HfTiGe2O8 [Cmm2] by r²SCAN -> volume 10.4 Å3/atom